formula  space group  case  method  remark  result  experiment
Tl2ThTe3  P21/m  (20-1) facet  r²SCAN+rVV10  -  E_surf 0.26 J/m2  -
ilmenite-type ZnGeO3  -  -  an optimally tuned hybrid (PBE-based, with a spin-orbit correction)  -  calculated smallest vertical gap minus fundamental gap at the optimally tuned hybrid level 0.18 eV  -
SrPo  Fm-3m  -  r²SCAN+rVV10  -  E_f -1.76 eV per atom  -
Y3Ge4  Cmcm  (010) facet  RPBE  -  energy of oxygen adsorption with the revised Perdew–Burke–Ernzerhof (RPBE) functional -1.305 eV  -
Fe3O2(O2)3  R-3m  -  DFT (r2SCAN)  the magnetic order is undecided  magnetization M 0.50 Bohr magnetons per atom  -
LaPtGe  I41md  -  DFT-PBEsol  -  shear modulus μ 32 GPa; elastic modulus (E) 87 GPa  -
Cu2HgSnTe3S  Cm  -  DFT (r2SCAN)  -  magnetization M 0.00 Bohr magnetons per atom  -
Sr2Bi2Se5  P-3m1  (0001) surface  r²SCAN+rVV10  -  E_surf 0.15 J/m2  -
UHfZr2C4  R3m  -  DFT (r2SCAN)  -  calculated bandgap energy 0.00 eV  -
RuGa31Sb24As8  Cm  -  r²SCAN+rVV10  -  crystallographic density Dx 5.61 g/cm³; signed distance to the hull of all other phases (positive above) 51 meV atom⁻¹; cohesion energy 3.22 eV per atom; N(EF) 0.00 per eV per atom  -
Zr4BN  Imma  (211) facet  DFT (r2SCAN)  -  E_surf 2.02 J/m2  -
zeta-Fe2N-type W2C  -  (102) facet  DFT-PBEsol  -  workfunction 4.91 eV  W2C (phase not stated): work function = 4.58 eV (Richardson constant 190 A/cm2K2)